First-principles data

PBEsol predicts that a neutral missing gallium atom (next to 1 Ga, 2 S and 1 Se) in a sheet of Ga4TeSeS2 (32 atoms per supercell) has a height between the outermost atoms of 5.251 Å, a mean outward shift of the defect site's first shell of neighbours of -0.296 Å and a largest shift of a host atom of 1.307 Å.
PBEsol gives a bromine-on-selenium substitution in a sheet of nickel diselenide (2.08% Br-doped) (remark: doubtful: the cells may differ in a second way, such as a distortion that only some of them made, so their differences needn't come from the stated change) a height between the outermost atoms of 3.299 Å, a mean distance from the doped site to its 3 nearest neighbours of 2.726 Å and a change in area per atom of -1.129 %.
r2SCAN predicts that a neutral missing indium atom in a sheet of InSiS3 (30 atoms per supercell) has a height between the outermost atoms of 8.374 Å, a mean outward shift of the defect site's first shell of neighbours of -0.138 Å and a largest shift of a host atom of 0.540 Å.
r2SCAN gives a neutral missing sulfur atom (site 8 of 8) in a sheet of HfZr2TiS8 (36 atoms per supercell) a height between the outermost atoms of 3.127 Å, a mean outward shift of the defect site's first shell of neighbours of 0.365 Å and a largest shift of a host atom of 0.383 Å.
r2SCAN gives a bromine-on-tellurium substitution (next to 3 Bi) in a sheet of BiSbSeTe2 (7.14% Br-doped) a height between the outermost atoms of 7.065 Å, a mean distance from the doped site to its 3 nearest neighbours of 3.103 Å and a change in area per atom of 1.915 %.
r2SCAN gives a neutral missing selenium atom (site 2 of 5) in a sheet of NbMo4SSe9 (30 atoms per supercell) a height between the outermost atoms of 3.421 Å, a mean outward shift of the defect site's first shell of neighbours of -0.019 Å and a largest shift of a host atom of 0.095 Å.
HSE06 gives a neutral Te-on-Se antisite in a sheet of Pt3TeS4Se (36-atom cell) a height between the outermost atoms of 2.784 Å, a mean outward shift of the defect site's first shell of neighbours of 0.009 Å and a largest shift of a host atom of 0.049 Å.
r2SCAN gives a neutral tellurium antisite on the platinum site (next to 4 Se and 2 Te) in a sheet of Pt3TaTeSe7 (36 atoms per supercell) a height between the outermost atoms of 3.616 Å, a mean outward shift of the defect site's first shell of neighbours of 0.250 Å and a largest shift of a host atom of 0.387 Å.
HSE06 gives a neutral missing iodine atom (next to 2 Mg and 1 V) in a sheet of MgVI4 (36 atoms per supercell) a height between the outermost atoms of 3.353 Å, a mean outward shift of the defect site's first shell of neighbours of 0.055 Å and a largest shift of a host atom of 0.149 Å.
PBEsol gives a neutral missing chlorine atom in a sheet of CoFCl (36 atoms per supercell) a height between the outermost atoms of 3.270 Å, a mean outward shift of the defect site's first shell of neighbours of 0.223 Å and a largest shift of a host atom of 0.302 Å.
HSE06+D3 predicts that a sheet of boron monoselenide (space group P-3m1, no. 164) (2 layers thick) (remark: doubtful: the cell may not be fully relaxed) has a height between the outermost atoms of 10.61 Å and a mean spacing of the layers of 7.097 Å.
PBEsol predicts that a neutral missing tellurium atom in a sheet of RhTeBr (36 atoms per supercell) has a height between the outermost atoms of 5.014 Å, a mean outward shift of the defect site's first shell of neighbours of 0.045 Å and a largest shift of a host atom of 0.378 Å.
r2SCAN predicts that a neutral missing tantalum atom (next to 14 Ta) in a sheet of Ta5Se2 (28 atoms per supercell) has a height between the outermost atoms of 8.866 Å, a mean outward shift of the defect site's first shell of neighbours of -0.034 Å and a largest shift of a host atom of 0.106 Å.
HSE06 predicts that a neutral missing selenium atom (site 3 of 3) in a sheet of HfSnSSe3 (24 atoms per supercell) has a height between the outermost atoms of 3.415 Å, a mean outward shift of the defect site's first shell of neighbours of 0.208 Å and a largest shift of a host atom of 0.569 Å.
r2SCAN predicts that a neutral missing tellurium atom in a sheet of Ni2TeSe3 (36 atoms per supercell) has a height between the outermost atoms of 3.047 Å, a mean outward shift of the defect site's first shell of neighbours of 0.051 Å and a largest shift of a host atom of 0.100 Å.
r2SCAN predicts that a neutral tellurium antisite on the sulfur site (next to 1 Sn and 2 Te) in a sheet of SnTeS4 (36 atoms per supercell) has a height between the outermost atoms of 3.537 Å, a mean outward shift of the defect site's first shell of neighbours of 0.007 Å and a largest shift of a host atom of 0.099 Å.